{"compound": "orthorhombic LaScO3", "space_group": "Pnma", "system": "-1.5% uniaxial strain along [001]", "method": "PET-OMat-S (machine-learned potential)", "E_strain [meV/atom]": 1.987, "axial stress under uniaxial loading (tensile positive) [GPa]": -3.065}
{"compound": "orthorhombic O9Pb3Ti2Zr", "space_group": "Cmmm, No. 65", "method": "MACE-MPA-0+D3(BJ) (machine-learned potential)", "heat of formation [eV per atom]": -2.52}